| compound | space group | theory | remark | magnetic moment [μB/atom] |
|---|---|---|---|---|
| GaNiSi | F-43m | r²SCAN | - | 0.00 |
| Ni4Co8Hf3 | Fm-3m | r²SCAN | - | 0.78 |
| NbSrF6 | R-3m | r²SCAN | the magnetic order is undecided | 0.12 |
| Sc2TeS2 | Immm | HSEsol | - | 0.00 |
| RbCsS | F-43m | vdW-DF-cx | - | 0.00 |
| NaSr2Ru2Si2 | I4/mmm | r²SCAN | - | 0.00 |
| AlY2N3 | C2/c | r²SCAN | - | 0.00 |
| TiMgN2 | P6_3/mmc | r²SCAN+rVV10 | - | 0.00 |
| Cd6Si2As5I5 | C2 | r²SCAN+rVV10 | - | 0.00 |
| Pb2RuI6 | P-31m | r²SCAN | - | 0.00 |
| InBa3As3 | Pnma | r²SCAN | - | 0.00 |
| Sn7InZn8Cu16HTe7Se24 | Cm | HSEsol | - | 0.00 |
| TaLi6Sb17O48 | C2 | HSE06 | - | 0.00 |
| NaAg2Y3F12 | P3 | r²SCAN | - | 0.00 |
| Y4SrSi3O13 | P6_3 | r²SCAN | - | 0.00 |
| CdSn3O7 | P-1 | r²SCAN | - | 0.00 |
| W3Ti2N6 | P6_3/mcm | r²SCAN | - | 0.18 |
| AgY3SiSe7 | R3 | r²SCAN+rVV10 | - | 0.00 |
| Rh3Ni | P6_3/mmc | r²SCAN | - | 0.79 |
| Ti2SrO5 | Pmmn | HSE06 | - | 0.00 |
| Na2C2O4 | P2_1/c | r²SCAN+rVV10 | - | 0.00 |
| SnScNaO4 | P2_1/c | r²SCAN | - | 0.00 |
| Ta2PbS4 | Pmc2_1 | r²SCAN | - | 0.00 |
| KBiO2 | C2/c | HSEsol | - | 0.00 |
| Pt2Sr3Sb2I | R-3m | r²SCAN+rVV10 | - | 0.00 |
| Al2SF4 | P4_2/n | r²SCAN | - | 0.00 |
| CuNd2CsSe4 | C2/m | HSE06 | 4f moments left out | 0.00 |
| SrBaAsF | P-1 | r²SCAN | - | 0.00 |
| CuRbSe | P6_3/mmc | HSE06 | - | 0.00 |
| Hf8Sc7Pb6N12 | P-3m1 | r²SCAN | - | 0.00 |
| RhMgSb | Pnma | r²SCAN+rVV10 | - | 0.00 |
| GaAl2BC3 | P63mc | r²SCAN+rVV10 | - | 0.00 |